* ordered Zr₀.₅Ti₀.₅Pb in Pmma, no. 51, +1% strain applied along the [100] axis: PET-OMat-S (machine-learned potential) energy relative to the unstrained cell 0.197 meV/atom, uniaxial stress, positive in tension 0.268 GPa